crystal & symmetry & system & method & remark & isotropic hyperfine parameter a for ²⁷Al [MHz] & b(²⁷Al) = (A∥ − A_iso)/2 [MHz] \\
\hline
wurtzite aluminium nitride & - & Pd-for-Al substitution, charge 0, spin 3/2, about C3v symmetry, nucleus: Al with 4 N at 1.87 to 1.90 Å, 3.11 Å from the atom with the most spin, mean of 3 alike & HSE06 & the isotropic part lacks core polarization & -1.08 & 0.44 \\
alpha-aluminum(III) oxide & R-3c & Ta interstitial defect, charge +2, spin 1/2, about Ci symmetry, nucleus: Al with 6 O at 1.80 to 2.01 Å, 2.9 Å from the atom with the most spin, mean of 2 alike & HSE06 & this charge is never the stable one; the isotropic part lacks core polarization & 8.92 & 0.58 \\